Calculated properties

formula; case; functional; remark; result
a free-standing (-111) film of 6 cation layers cut from monoclinic (P21/c) ZrO2; with 2 H2O taken up on each face, doped with 1 Ge for Zr per 44 Å² cell, dopants in the outermost cation layer; r²SCAN+rVV10; not checked against measurements; energy to incorporate germanium from rutile-structured GeO2 while expelling monoclinic ZrO2 0.479 eV per Ge
isolated slab of 6 cation layers cleaved from bulk rutile SnO2 (P42/mnm) along the (110) plane; unpassivated slab, 2×1 in-plane supercell, 1 Ge in place of Sn per 43 Å², dopants in the second cation plane; one-shot HSE06 on r²SCAN+rVV10 orbitals and geometries; not checked against measurements; solution energy (taking up rutile GeO2 and giving off rutile SnO2) 0.574 eV per Ge